First-principles data

Within r²SCAN, a Ga atom (bonded to 4 O; 3.86 Å from the defect) at an O vacancy (charge +2; the missing O was bonded to 4 In; nearest metals In at 2.4 Å, Ga at 2.4 Å, In at 2.6 Å, In at 2.7 Å and In at 2.7 Å) in amorphous In-Ga-Zn oxide (In:Ga:Zn = 3:1:1) (remark: such values missed their lab check; a learned potential made the glass; the structure isn't a minimum in HSE06) is found to have a ⁷¹Ga NMR quadrupolar coupling parameter C_Q of 17.4 MHz and an asymmetry parameter of the nuclear quadrupole interaction of 0.88.
the third transition state in the aqueous cleavage of the Ge-Ge bond of Ge(GeH3)(OH)2-GeH3 (a cluster model of germanium) by HF with HCl (3 further explicit waters, etchant at 1 mol/L, its parts already together, associative path; at this point: 2 H transfers) was studied in B3LYP-D4/C-PCM, where its Ge–Ge distance to the leaving group equals 4.292 Å and its magnitude of the imaginary vibrational frequency equals 638 1/cm.
RuTiP (P-62m) (crystal structure from r2SCAN) was studied in HSE06 + Boltzmann transport with a constant relaxation time (remark: the same calculation in r2SCAN missed its lab check on Hall coefficients for a constant mean free path; a component's sign depends on the scattering that is assumed; so anisotropic that a polycrystal's value can lie far from the mean), where its ordinary low-field Hall coefficient RH for B ∥ a at 295 K (negative for electrons) equals 2.76 ×10⁻¹⁰ m³/C, its weak-field ordinary Hall constant at 295 K for a c-axis field (positive if hole-like) equals 12.5 ×10⁻¹⁰ m³/C and its orientationally averaged weak-field ordinary Hall coefficient at 295 K equals 6.00 ×10⁻¹⁰ m³/C.
the conversion of adsorbed MoO2(NH)Br to adsorbed MoO2(HBr)N on Mo/N-terminated β-Mo2N(001) was studied in optB88-vdW//rev-vdW-DF2 (remark: the same calculation in rev-vdW-DF2 missed its lab check; the program warned about an electronic state; a reactant or product has no intact minimum), where its activation energy (Ea) relative to the adsorbed reactant state equals 2.43 eV.
Within r2SCAN + T-matrix and Boltzmann transport, a tin dopant on a gallium site (Sn_Ga) in wurtzite gallium mononitride (P6_3mc) (direction-averaged, q = +1, n_def = 1e20 cm⁻³, carrier-phonon scattering not included) (remark: this method missed its lab check on dopants that give free carriers) is found to have a lattice thermal conductivity κL at room temperature in the mass-only approximation for defect scattering of 167 W/m·K.
Within scalar-relativistic MP2, an isolated system of one neutral cobalt atom and one neutral indium atom (lowest state found, head-on (180° c.m. scattering), c.m. energies) (remark: not checked against measurements; less sure, as one determinant describes the pair poorly; far from CCSD(T), as second order isn't enough) is found to have a minimum approach distance at an energy of 1 eV of 1.727 Å and a minimum approach distance at an energy of 3 eV of 1.681 Å.
OH⁻ attack on a Ga(OH)2(H2O)-PH2 cluster representing GaP with Ga–P bond rupture in aqueous medium (1 M etchant, +6 explicit H2O, hydrolytic cleavage) was studied in LC-ωPBE-D3(BJ)/SMD//B3LYP-D4 (remark: this method missed its lab check; the change with temperature is unreliable; the metal has fewer neighbors than in many solids, so may react far more easily than its film; the metal may hold too few waters; ωB97M-V's barriers on metals are below measured ones), where its decadic logarithm of the Eyring–Polanyi rate per bond in s⁻¹ at 80 °C with etchant at 1 mol dm⁻³ equals 0.5.
Within ωB97M-V//ωB97X-D3(BJ), the unimolecular gas-phase decomposition of RhH(OAc)2 to RhH(OAc) + OAc (remark: not checked against measurements) is found to have a D_0 of 4.12 eV.
Within r²SCAN, the interface between two C11b MoSi2(110) slabs with an interlayer of 11.3 F atoms per nm² (written bottom/top, parallel close-packed rows) (remark: this method missed its lab check; an idealized interface; the parted faces rebuild) is found to have a minimum work of separation of 0.36 J/m^2.
the elementary step Ta(NH3)I4* → Ta(NH2)I4* + H* on the N-terminated (10-11) surface of ε-phase TaN was studied in harmonic transition-state theory on optB88-vdW//rev-vdW-DF2 (remark: the same calculation in rev-vdW-DF2 missed its lab check on barriers; only an estimate, as no saddle converged; further bonds break past the saddle), where its log10 of the forward rate coefficient in s⁻¹ at 200 °C equals 5.8, its log10 of the forward rate coefficient in s⁻¹ at 300 °C equals 7.0, its log10 of the forward rate coefficient in s⁻¹ at 400 °C equals 7.9 and its log10 kb (s⁻¹ per site, unit coverages) at 300 °C equals -5.1.
Within r²SCAN, interstitial H in amorphous In-Ga-Zn oxide (In:Ga:Zn = 1:1:4) (remark: a learned potential made the glass; not checked against measurements; the RPA puts such levels lower in energy; some of its traps are shallow in r2SCAN, and may ionise in a larger cell) is found to have a standard deviation of the (+1/-1) charge transition level over sites of 0.20 eV and a std. dev. of ε(+1/-1) across sites, each charge state taken after any hop to lower energy of 0.22 eV.
Within RPBE//r2SCAN+rVV10, the etch step *Al + *OH + HBr(g) → *Al-Br + H2O(g) (HBr turning OH into H2O) on amorphous Al2O3 surface with an OH density of 7.2 nm⁻² (simulation cell with a 1.11 nm² cross-section parallel to the surface) (remark: not checked against measurements; a higher saddle may lie on the way; a lower path may exist; one patch of a glass that a learned potential made; other bonds change too; the saddle covers only a later part of the step; the surface is metastable, as it has a lower form) is found to have an energy barrier from the start of the reaction path of -0.04 eV and an energy of the transition state relative to the isolated reactants of 0.12 eV.
the reaction SiH3F* → SiH3* + F* on Si-terminated NbSi2(10-12) was studied in rev-vdW-DF2 (remark: this method missed its lab check), where its activation energy (Ea) relative to the adsorbed reactant state equals 0.54 eV and its ETS − E(gas-phase reactant) equals -0.46 eV.
Within B2GP-PLYP-D3(BJ)//ωB97X-D3(BJ), the gas-phase dissociation GeMe3(NEtMe) → GeMe2(NEtMe) + CH3 (remark: not checked against measurements) is found to have a D_0 of 3.23 eV.
tetragonal (P42/nmc) Hf0.5Zr0.5O2 with Al on 12.5% of the cation sites, Ce on 6.25% of the cation sites and compensating vacancies on 3.12% of the O sites (stress-free, one quasi-random Hf13Zr13Al4Ce2O62 cell) was studied in r2SCAN+rVV10 (remark: this method missed its lab check; the tetragonal cell is distorted, and is tetragonal only on average), where its relative energy with respect to the ferroelectric Pca2_1 phase equals -52.3 meV per formula unit.
Within ωB97M(2)//PBE0-D3(BJ), the gas-phase reaction [InEt]2 → 2 InEt is found to have an enthalpy of dissociation at 298 K of 38.3 kJ mol⁻¹.
2L-PtSe2 (antiparallel, AbC AcB → AbC BaC sliding) (+2% in-plane biaxial strain, sites labeled bottom to top, uppercase for anions and lowercase for cations) was studied in r2SCAN+rVV10 (remark: not checked against measurements), where its γDW (shear, Frenkel-Kontorova) equals 0.952 eV/nm, its line energy of a tensile domain wall in the Frenkel-Kontorova model equals 1.529 eV/nm and its width of a tensile domain wall in the Frenkel–Kontorova model equals 4.93 nm.
The etch step *AuCl + *Cl → AuCl2(g) (the Au is an adatom, and takes Cl from the terrace) on Au(111) with a terrace Cl coverage of 0.9 nm⁻² (simulation cell with a 1.16 nm² cross-section parallel to the surface) was studied in rev-vdW-DF2//r2SCAN+rVV10 (remark: not checked against measurements; its electronic state is in doubt; the open-shell product is less sure), where its reaction energy to the separated products equals 1.95 eV and its desorption energy of the product molecule equals 2.47 eV.
Within rev-vdW-DF2//r2SCAN+rVV10, the reaction [C5H7O2]* + Mo(CO)6 → [C5H7O2]Mo(CO)5* + CO at a full inhibitor layer of acetylacetone (enol) (bound by Hacac → C5H7O2* + ½ H2; 3.3 per nm²) on clean (110) surface of molybdenum (cell footprint 1.54 nm²) (remark: not checked against measurements) is found to have an energy of the adsorbed products relative to the separated reactants of 1.25 eV and a reaction energy from the separated reactants to the separated products of 1.27 eV.
the gas-phase reaction GaCl3(OMe2) → GaCl3 + Me2O was studied in a collision-limit estimate on PBE0-D3(BJ) (remark: not checked against measurements), where its log10 of the upper-bound first-order rate constant (s⁻¹) in the high-pressure limit at 200 °C equals 7.2, its log10 of the upper-bound first-order rate constant (s⁻¹) in the high-pressure limit at 300 °C equals 9.1 and its log10 of the upper-bound first-order rate constant (s⁻¹) in the high-pressure limit at 400 °C equals 10.3.
the gas-phase dissociation GeCl2(NMe2)2⁻ → GeCl2(NMe2) + NMe2⁻ was studied in ωB97M-V//ωB97X-D3(BJ) (remark: not checked against measurements), where its dissociation energy at 0 K equals 3.45 eV.
Within r2SCAN+rVV10, the band of the antisymmetric N-H stretch of weakly hydrogen-bonded NH2 bonded to Si (2 modes per cell) at the reacting site before the step N-H* + SiMe3Cl → N-SiMe3* + HCl on β-Si3N4(0001) with 6.0 NH2 and 6.0 NH per nm² (1.5 nm² cell) (remark: not checked against measurements) is found to have an infrared band strength per cell for out-of-plane polarisation of 7.4 km/mol.
HN(CH3)2/t-WSi2(112) (Si-terminated) was studied in rev-vdW-DF2 (remark: this method missed its lab check on binding energies), where its harmonic-oscillator adsorption free energy at 10 Pa, 200 °C equals -0.13 eV, its harmonic-oscillator adsorption free energy at 10 Pa, 300 °C equals 0.12 eV and its harmonic-oscillator adsorption free energy at 10 Pa, 400 °C equals 0.37 eV.
gaseous NiPr (name: isopropylnitrene) was studied in CCSD(T)//ωB97X-D3(BJ) (remark: not checked against measurements; spin-contaminated), where its electron affinity at the fixed neutral geometry equals 0.03 eV.
Mg-substituted polar orthorhombic HfO2 with Mg on 3.12% of cation sites and 1.56% of the O sites vacant to compensate it ((111) thin film under -1% epitaxial strain, equal biaxial, one Hf31MgO63 SQS supercell, single-domain, Cartesian 1 along the longest lattice vector of the polar cell, 3 along +P with fluorite as the zero of polarization) was studied in r2SCAN+rVV10 (remark: not checked against measurements), where its elastic stiffness C11 equals 418 GPa, its elastic stiffness C22 equals 412 GPa, its elastic stiffness C33 equals 406 GPa, its elastic stiffness C23 equals 138 GPa, its elastic stiffness C13 equals 129 GPa and its elastic stiffness C12 equals 165 GPa.
an intermediate of the gas-phase ligand exchange WF6 + AlH3 → WHF5 + AlH2F (singlet, with both the old and the new bonds) was studied in ωB97M-V//ωB97X-D3(BJ) (remark: not checked against measurements), where its relative enthalpy at 298 K (vs. separated reactants) equals -73.9 kJ mol⁻¹.
Within scalar-relativistic MP2, an isolated system of one neutral nickel atom and one neutral antimony atom (lowest state found, head-on (180° c.m. scattering), c.m. energies) (remark: not checked against measurements; far from CCSD(T), as second order isn't enough) is found to have a minimum approach distance at an energy of 1 eV of 1.701 Å, a minimum approach distance at an energy of 3 eV of 1.654 Å and a minimum approach distance at an energy of 10 eV of 1.533 Å.
a Si dangling bond (backed by one Ge, one O and one Si) with added O near the interface of HfO2/SiO2 on Si0.75Ge0.25(001) strained to Si (depth 0.6 Å in Si0.75Ge0.25 from interface 1, upper Si0.75Ge0.25(001)/SiO2 interface) was studied in HSE (remark: one site in one model; this method missed its lab check), where its isotropic HFCC (17O) of the atom with the largest spin population, charge state 0 equals -10.6 MHz.
Within transition-state theory on rev-vdW-DF2//r2SCAN+rVV10, dicarbonyl(methylcyclopentadienyl)(nitrosyl)molybdenum adsorbed on clean (0001) surface of cobalt (cell footprint 0.84 nm²) (remark: this method missed its lab check on desorption) is found to have an Arrhenius E_des for intact molecular desorption at 250 °C of 3.06 eV, a log10(k_des/s⁻¹) for molecular desorption at 150 °C of -16.0, a log10(k_des/s⁻¹) for molecular desorption at 250 °C of -9.0, a log10(k_des/s⁻¹) for molecular desorption at 350 °C of -4.3 and a log10(k_des/s⁻¹) for molecular desorption at 450 °C of -0.9.
Within r2SCAN on r2SCAN+rVV10 geometries, a free-standing (101) film of 4 cation layers cut from anatase (I41/amd) TiO2 (2×1 cell, with 2 HF taken up on each face per 39 Å² cell) (remark: not checked against measurements; these methods wrongly put other TiO2 phases below rutile) is found to have an energy above the bulk rutile polymorph (P42/mnm) plus free HF at 0 K of -179.9 meV per cation and a bulk transformation energy from rutile (P42/mnm) to the polymorph from which the slab was cut of -42.5 meV per cation.
The band of the bend of CH bonded to two C (the 4th highest in wavenumber of 6 such; 2 modes per cell) at the reacting site after the step O-H* + SiPh(OMe)3 → O-SiPh(OMe)2* + MeOH on a-SiO2 (4.1 OH/nm²) (cell covering 1.5 square nanometres) was studied in r2SCAN+rVV10 (remark: not checked against measurements; one small patch, and a learned potential made the glass; the product may have lower forms), where its infrared band strength per cell for out-of-plane polarisation equals 11 km/mol.
Within optB88-vdW//rev-vdW-DF2, adsorbed CH2C(O)CHN(CH2)CH2O on Cu(111) (remark: the same calculation in rev-vdW-DF2 missed its lab check) is found to have a formation energy referenced to gas-phase CH4, H2O, NH3 and H2 of 6.98 eV.